| Formula | Space group | System | Method | Remark | Result |
|---|---|---|---|---|---|
| MgLa2Li3Al4 | P-4m2 | on the lattice of MgLa2Zn3Al4 | r²SCAN | - | bulk modulus 62 GPa |
| InAs2Al2P5 | C222_1 | - | r²SCAN | doubtful | electron effective mass 0.11 m_e |